First-principles data

Formula & Symmetry & System & Method & Remark & τ_ideal (true shear stress, first peak) [GPa] \\
\hline
W5Si3 & I4/mcm, No. 140 & W5Si3-type structure, in shear on (110) along [001], other stresses relaxed & DFT (PBEsol) & the same calculation in r2SCAN missed its lab check & 15.8 \\